DFT results

1. Zn6CuV (#123): r2SCAN cell volume per atom 13.7 Å3/atom
2. Mg3In2Al (Cmmm): r2SCAN absolute value of the nuclear quadrupole coupling constant of aluminum 2.39 MHz, highest NQR transition frequency for Al 0.711 MHz
3. Ga12FeDy4 (#229): r2SCAN Fe site magnetic moment without 4f moments 2.35 μ_B
4. NaUO5C (#31): r2SCAN+U nearest-neighbour bond length d(C–O) 1.27 Å, nearest-neighbour bond length d(U–O) 1.84 Å, nearest-neighbour bond length d(Na–O) 2.37 Å
5. ZnIrMg2 (#63): r2SCAN Im ε_inter at ħω = 3 eV 13, Im ε_inter at ħω = 5 eV 5.2
6. Ca4SbNSe (Cmcm): r2SCAN+rVV10 shifted to the HSE06 gap refractive index at 589 nm for light polarized along a 2.91, refractive index for 589 nm light polarised parallel to the b-axis 2.79, refractive index for 589 nm light polarised parallel to the c-axis 2.94
7. WNiRh6 (C2/m): r2SCAN electric field gradient V_zz at W 2.57 ×10²¹ V/m², tungsten electric field gradient (EFG) asymmetry parameter 0.16, electric field gradient V_zz at Ni 2.29 ×10²¹ V/m², nickel electric field gradient (EFG) asymmetry parameter 0.49, absolute value of the nuclear quadrupole coupling constant of nickel 8.97 MHz, highest NQR transition frequency for Ni 4.66 MHz
8. NpTlNa2S4 (#10): r2SCAN magnetization M 0.00 μB per atom
9. Cu3Pd5 (#69): r2SCAN C_abs/V of a small sphere in water (400–700 nm) 19 μm²/μm³, C_abs/V of a small sphere in water (700–1350 nm) 3.9 μm²/μm³
10. DMACuCl3 (C2H8Cl3CuN) (#15): r2SCAN+rVV10 number of electrons in occupied 2p states per N atom 3.4, normalized first moment of the occupied N 2p projected density of states about the VBM -7.44 eV, number of electrons in occupied 1s states per H atom 0.6, normalized first moment of the occupied H 1s projected density of states about the VBM -5.58 eV, number of electrons in occupied 3d states per Cu atom 9.4, normalized first moment of the occupied Cu 3d projected density of states about the VBM -2.02 eV
11. C15H13N3O5 (#2): r2SCAN+rVV10 average Bader volume per C atom 10.2 Å³, average Bader volume per H atom 4.9 Å³, average Bader volume per O atom 15.4 Å³, average Bader volume per N atom 10.6 Å³
12. Ba3Sn11 (Immm): r2SCAN orbital-resolved DOS at E_F for Ba 5d (eV⁻¹ per Ba atom) 0.44, orbital-resolved DOS at E_F for Sn 5s (eV⁻¹ per Sn atom) 0.084, orbital-resolved DOS at E_F for Sn 5p (eV⁻¹ per Sn atom) 0.39
13. Y2ZrSi2 (P4/mbm): r2SCAN orbital-resolved DOS at E_F for Y 4d (eV⁻¹ per Y atom) 0.54, orbital-resolved DOS at E_F for Zr 4d (eV⁻¹ per Zr atom) 0.81, orbital-resolved DOS at E_F for Si 3p (eV⁻¹ per Si atom) 0.14
14. InCu5Pt6 (#10): r2SCAN average interband ε₂ between 800 and 2500 nm 31
15. PdFe2Sc8 (#12): r2SCAN fractional change in magnetic moment per fractional change in volume 2.16, B 64.4 GPa
16. Zn2IrZr3 (#164): r2SCAN reflectivity (450 nm) 45 %, reflectivity (550 nm) 56 %, reflectivity (633 nm) 57 %, reflectivity (650 nm) 58 %
17. Al6Pd5Ni (#71): r2SCAN ω_p 7.04 eV, RMS Fermi velocity 9.28 ×10⁵ m/s, λ × ρ_0 9.46 ×10⁻¹⁶ Ω m², smallest principal plasma frequency 6.65 eV, ω_p,max 7.23 eV, resistivity–mean free path product along the best axis 8.99 ×10⁻¹⁶ Ω m²
18. SnZrSc2 (#123): r2SCAN electric field gradient V_zz at Sc -2.61 ×10²¹ V/m², scandium electric field gradient (EFG) asymmetry parameter 0.46, absolute value of the nuclear quadrupole coupling constant of scandium 13.9 MHz, highest NQR transition frequency for Sc 2.91 MHz, electric field gradient V_zz at Zr -5.47 ×10²¹ V/m², zirconium electric field gradient (EFG) asymmetry parameter 0.00
19. Ir5Hf4Ca (#123): r2SCAN ρ × λ (worst axis) 16.9 ×10⁻¹⁶ Ω m²
20. ZnRuCo2N (#123): r2SCAN density of states at the Fermi level 0.45 per eV per atom
21. BaPt5Ge3 (Cmcm): r2SCAN cell volume per atom 18.9 Å3/atom
22. Ga2NiCa3 (#62): r2SCAN orbital-resolved DOS at E_F for Ca 3d (eV⁻¹ per Ca atom) 0.44, orbital-resolved DOS at E_F for Ni 3d (eV⁻¹ per Ni atom) 0.59, orbital-resolved DOS at E_F for Ga 4s (eV⁻¹ per Ga atom) 0.025, orbital-resolved DOS at E_F for Ga 4p (eV⁻¹ per Ga atom) 1.05
23. Ga3Ru4Hf (#47): r2SCAN number of electrons in occupied 5d states per Hf atom 2.8, E_F-referenced center of mass of the occupied Hf 5d partial DOS -3.05 eV, number of electrons in occupied 4d states per Ru atom 7.5, E_F-referenced center of mass of the occupied Ru 4d partial DOS -2.15 eV, number of electrons in occupied 4s states per Ga atom 1.0, E_F-referenced center of mass of the occupied Ga 4s partial DOS -7.34 eV
24. IrTl2I2Br4 (#12): HSE06 calculated minimum vertical gap between the valence and conduction bands 0.89 eV
25. SnMg3Te4 (#121): r2SCAN+rVV10 electric field gradient V_zz at Sn -0.179 ×10²¹ V/m², tin electric field gradient (EFG) asymmetry parameter 0.00, electric field gradient V_zz at Te 6.11 ×10²¹ V/m², tellurium electric field gradient (EFG) asymmetry parameter 0.48
26. C12H13ClN2O4 (#4): HSE06 calculated minimum vertical gap between the valence and conduction bands 4.01 eV, calculated E_g (with SOC) 3.87 eV
27. BiSnBa2P (#11): r2SCAN+rVV10 Im ε_inter at ħω = 0.5 eV 1.4, Im ε_inter at ħω = 0.75 eV 3.9, Im ε_inter at ħω = 1 eV 5.2, Im ε_inter at ħω = 1.25 eV 6.2, Im ε_inter at ħω = 1.5 eV 7.3, Im ε_inter at ħω = 2 eV 9.8
28. Nb3Ti3GeSi2 (#189): r2SCAN ρ × λ (worst axis) 31.0 ×10⁻¹⁶ Ω m²
29. Zn4HfY3 (#123): r2SCAN cell volume per atom 21.2 Å3/atom
30. Pd4TiZr2As4 (#6): r2SCAN ω_p 0.83 eV, RMS Fermi velocity 2.11 ×10⁵ m/s, λ × ρ_0 162 ×10⁻¹⁶ Ω m², smallest principal plasma frequency 0.60 eV, ω_p,max 0.96 eV, resistivity–mean free path product along the best axis 107 ×10⁻¹⁶ Ω m²
31. AuI5 (#15): r2SCAN+rVV10 nearest-neighbour bond length d(Au–I) 2.65 Å, shortest I–I bond length 2.92 Å
32. AsP2O7 (P1): r2SCAN elastic constant C24 -9.2 GPa, elastic constant C25 -8.9 GPa, elastic constant C26 5.8 GPa, elastic constant C34 -10.7 GPa, elastic constant C35 -5.1 GPa, elastic constant C36 16.7 GPa